| Compound | Space group | Case | Method | Remark | Result |
|---|---|---|---|---|---|
| AuPS4 | No. 2 | (1 0 1)-oriented surface, S termination above 2 S | r2SCAN+rVV10 | - | outer atoms move out from slab middle (S) -0.04 Å |
| PdAu4In2 | Cmmm | (010) surface, ending in 4 Au over PdIn2 and, on the other side, ending in PdIn2 over 4 Au | DFT-r2SCAN | - | mean surface energy 0.88 J/m²; mean tensile surface stress averaged over directions 0.8 N/m |
| BiUS4 | No. 10 | - | r2SCAN+rVV10 | - | exfoliation energy 15.4 meV/Å²; exfoliation energy 71 meV/atom; exfoliation energy from a better stacking 15.8 meV/Å² |
| SrPb2O2Br2 | C2/m | - | r2SCAN+rVV10 | - | exfoliation energy 20.0 meV/Å²; exfoliation energy 76 meV/atom; layer ionisation energy 6.49 eV; layer electron affinity 3.07 eV |
| VMoO5 | No. 85 | (0 0 1)-oriented surface, O termination above V and 4 O, from the bulk band edges | DFT-HSE06 | - | electron affinity 5.5 eV |
| alpha-quartz GeO2 | No. 152 | germanium-site hafnium next to an oxygen vacancy defect | DFT-HSE06 | - | net spin moment (charge +2) 0 μB; net spin moment (charge 0) 0 μB |
| Na3BP2 | No. 14 | - | r2SCAN with HSE06 band edges | - | p type limit above valence band 0.88 eV; n type limit below conduction band 0.33 eV |
| orthorhombic LaS2 | - | sulfur-site arsenic, crystallographic site 4c, frac. coords. [0.39, 0.25, 0.14] | DD-RSH-CAM | further charges may be stable | transition level above valence band (+1/-1) 0.59 eV; transition level below conduction band (+1/-1) 0.83 eV |
| CsCl-type CoSi | No. 221 | (1 0 0)-oriented surface, half a plane of Si termination above Co | DFT-r2SCAN | - | surface energy 1.5 J/m2 |
| MgCN2 | R-3m | (11-20) surface, ending in MgCN2 over MgCN2 | DFT-r2SCAN | - | empty surface states below conduction bottom 0.20 eV; tensile surface stress averaged over directions 0.2 N/m |
| ZrCu4Ag | No. 216 | (1 1 0)-oriented surface, ZrCu2Ag termination above 2 Cu | DFT-r2SCAN | - | work function 3.9 eV |
| C14H10N6S4Zn | P21212 | H vacancy, site 4c at 0.22 0.22 0.93, in equilibrium with the phases into which the crystal would decompose | r2SCAN+rVV10 with HSE06 band edges | - | formation energy with Fermi level at valence band top (charge +1) 0.94 eV; formation energy with Fermi level at valence band top (charge 0) 1.65 eV; formation energy with Fermi level at valence band top (charge -1) 2.79 eV |